Simulation summary

compound & theory & result \\
\hline
Al contact on Ge(110) with 3 monolayers of AlP in between & our DFT code (PBE) & electron barrier 0.989 eV; log10 of the density of mid-gap states 13.14 per eV and cm²; work of separation 1.65 J/m² \\
Lu3Si5 on Si, 1/3 Bi in plane 2, doped to 3 × 10²⁰ cm⁻³ & VASP (PBE) & electron barrier -0.0774 eV; Fermi level's depth in the slab's own bands 0.077 eV; log10 of the n-type contact resistivity -9.44 Ω cm²; log10 of the p-type contact resistivity -8.25 Ω cm² \\
Al contact on Si(110) with 1 monolayers of AlP in between & our DFT code (r²SCAN) & electron barrier 1.03 eV \\
contact with 3 atomic layers of BeTe sandwiched between Au and GaAs(110) & our DFT code (r²SCAN) & electron barrier 1.11 eV \\
contact with 3 atomic layers of BeTe sandwiched between Ti and GaAs(110) & our DFT code (PBE) & electron barrier 1.05 eV; work of separation 0.698 J/m²; pinning slope S 0.37 \\
contact with 2 atomic layers of ZnS sandwiched between Au and GaP(110) & our DFT code (r²SCAN) & electron barrier 1.64 eV \\
Pt/1-plane ZnS/GaP(110) with H at the Pt/ZnS interface & our DFT code (LDA) & electron barrier 2.00 eV; log10 of the density of mid-gap states 13.76 per eV and cm²; work of separation 2.02 J/m²; pinning slope S 0.21 \\
Pt on H on GaP(110) & our DFT code (LDA) & electron barrier 1.45 eV; log10 of the density of mid-gap states 14.51 per eV and cm²; work of separation 2.93 J/m²; pinning slope S 0.22 \\
NiSi2 on Si, type B, doped to 2.4 × 10²⁰ cm⁻³ & PBEsol interface lineup with HSE06 bulk band edges including spin-orbit coupling & electron barrier 0.754 eV \\
Au on 2-plane MgSe on InP(110) & our DFT code (PBE) & electron barrier 0.912 eV; log10 of the density of mid-gap states 13.16 per eV and cm²; work of separation 0.893 J/m² \\
Al on H on 1-plane Si on GaP(110) & our DFT code (r²SCAN) & electron barrier 0.940 eV \\
Zn contact on Si(110) with 3 monolayers of ZnS in between & our DFT code (PBE) & electron barrier 0.924 eV; log10 of the density of mid-gap states 12.94 per eV and cm²; work of separation 0.877 J/m² \\
Pt contact on Si(110) with 3 monolayers of AlP in between & our DFT code (LDA) & electron barrier 0.943 eV; log10 of the density of mid-gap states 13.44 per eV and cm²; work of separation 2.23 J/m² \\
Ca/2-plane AlP/GaP(110) with H at the Ca/AlP interface & our DFT code (LDA) & electron barrier 0.898 eV; log10 of the density of mid-gap states 13.18 per eV and cm²; work of separation 2.23 J/m² \\
contact with 2 atomic layers of AlP sandwiched between Pd and GaP(110) & our DFT code (r²SCAN) & electron barrier 1.71 eV \\
Zr₃Si₅/Si interface with 2/3 ML Ga in plane 2 and a doping concentration of 3 × 10²⁰ cm⁻³ & our DFT code (r²SCAN) & electron barrier 0.489 eV; Fermi level's depth in the slab's own bands 0.00 eV; log10 of the p-type contact resistivity -8.87 Ω cm² \\